Computed values

1. TaCo2Cu (Fm-3m): DFT (PBEsol) N(E) within ~0.4 eV of E_F 0.534 states/eV per atom
2. L12 PdCu3 (Pm-3m), iridium incorporated on the copper sublattice (Ir_Cu), 1 in every 24 substituted: DFT (PBEsol) N(E) within ~0.4 eV of E_F 0.447 states/eV per atom
3. HfZrTa4Mo2C6 (Pm): HSE12s N(E) within ~0.4 eV of E_F 0.181 states/eV per atom
4. Pt4AlGa (Pmc2_1): hybrid DFT (HSE06) N(E) within ~0.4 eV of E_F 0.305 states/eV per atom
5. Ti3TaNb2Ru6 (P-3m1), neutral titanium-on-niobium antisite (Ti_Nb), periodic cell with 36 atoms: hybrid DFT (HSE06) N(E) within ~0.4 eV of E_F 0.647 states/eV per atom
6. LaNiO2 (P4/mmm), Hf substituting for Ni, 1 in 8: BEEF-vdW (remark: doubtful) N(E) within ~0.4 eV of E_F 0.258 states/eV per atom, spin polarization near E_F -21.30 %, net spin magnetization integrated over the cell 2.975 Bohr magnetons, largest local spin magnetic moment μ_spin 0.798 Bohr magnetons
7. YCuAl (P31m): optB88-vdW N(E) within ~0.4 eV of E_F 0.588 states/eV per atom
8. HfNiAl5 (P4/mmm), titanium incorporated on the hafnium sublattice (Ti_Hf), 1 in every 4 substituted: DFT (r2SCAN) N(E) within ~0.4 eV of E_F 0.372 states/eV per atom
9. Fe2Si (P-3m1): hybrid DFT (HSE06) N(E) within ~0.4 eV of E_F 0.393 states/eV per atom, spin polarization near E_F -28.77 %, largest local spin magnetic moment μ_spin 3.001 Bohr magnetons
10. Nb6Mo6Pb2SiGe (R3): HSE12 N(E) within ~0.4 eV of E_F 0.311 states/eV per atom, ΔE_mix vs. R3 Nb3Mo3PbGe and R3 Nb3Mo3PbSi -0.615 meV per atom
11. YB6 (Pm-3m), barium incorporated on the yttrium sublattice (Ba_Y), 1 in every 4 substituted: r2SCAN+rVV10 N(E) within ~0.4 eV of E_F 0.111 states/eV per atom
12. YSc2InN (P4/mmm), neutral indium vacancy defect (Vac_In), periodic cell with 30 atoms: WC N(E) within ~0.4 eV of E_F 0.679 states/eV per atom